Compound; Symmetry; Case; Theory; Result
Au3Zr; Pmmn, No. 59; biaxial ε_∥ = +1.5%, (010) plane; DFT-r2SCAN; "DOS near E_F (about ±0.2 eV) 0.501 states/eV per atom; strain energy 4.818 meV atom⁻¹; average in-plane stress (tensile positive) 2.916 GPa"
Ta2Mo2CN3; P3m1; -1% uniaxial strain along [0001]; SCAN; DOS near E_F (about ±0.2 eV) 0.302 states/eV per atom